Simulation summary

crystal, space group, functional, remark, energy of mixing from CrIr3Si4 and MnIr3Si4 in the R3 structure [meV/atom]
MnCrIr6Si8, "R3, No. 146", RPBE, doubtful: it includes the strain energy of another functional's geometry, 0.508